amorphous multicomponent oxide with In, Ga and Zn cations in a mole ratio of 3:1:2, O atom (bonded to 2 In and 2 Zn; 3.18 Å from the defect) at an O vacancy holding one H (charge -1; as H on metal; the missing O was bonded to 3 In and 1 Zn; nearest metals Zn at 1.7 Å, In at 2.1 Å, In at 2.4 Å, In at 2.5 Å and In at 3.5 Å) | HSE06 on r2SCAN geometries (remark: such values missed their lab check; a learned potential made the glass; it may ionize in a larger cell; metals trap two of the electrons, and in HSE06 such forms are almost never as stable as charge +1; the sign means little, as η is near 1) | C_Q (e²qQ/h) of ¹⁷O 1.63 MHz
dissociation of adsorbed CH₃NCH₂ into adsorbed CH₃NCH and adsorbed H on the Si-terminated (021) surface of C49-TiSi₂ (indexed with a < c < b) | rev-vdW-DF2 | C–H distance in the transition state, breaking bond 1.59 Å | magnitude of the TS imaginary frequency with the slab atoms held fixed 915 cm^-1 | net charge on the adsorbate at the saddle point (Bader partitioning) -1.69 e | ZPVE correction to the forward barrier height -0.18 eV
gas-phase reaction Hf(CH3O)(MeCp)2(CH3) + SiH3OH → Hf(OSiH3)(MeCp)2(CH3) + CH3OH, second reactant: a molecular model of a lone silanol, in its smallest model; surface modeled: silica | PW6B95-D3(BJ)//ωB97X-D3(BJ) (remark: not checked against measurements) | molar reaction enthalpy ΔrH at T = 298 K -24.8 kJ mol⁻¹
gaseous YH2, name: yttrium dihydride | ωB97M-V without VV10//ωB97X-D3(BJ) (remark: not checked against measurements) | isotropic static electronic polarizability 15.6 Å³